Computed values

HSE06 gives rhombohedral Sc-Co-Au-Ga compound Sc4CoAu2Ga (No. 166) a formation energy of -0.6 eV per atom.
rev-vdW-DF2 gives trigonal SeTe5Ti3 (No. 156) a density of 6.184 g/cm³, a mean distance to the nearest neighbour of 2.720 Å, a lattice constant a of 3.709 Å, a lattice constant c of 19.40 Å and a mean distance from the Ti site to its 6 nearest neighbours of 2.733 Å.
PET-OMat-S (machine-learned potential) gives Ag3In2 (Fddd) a formation energy of 0.0 eV per atom.
PET-MAD-S 1.6 (machine-learned potential) predicts that rhombohedral ordered PbSe0.8Te0.2 (No. 160) (remark: without LO-TO splitting) has a highest zone-center phonon frequency of 176 cm⁻¹.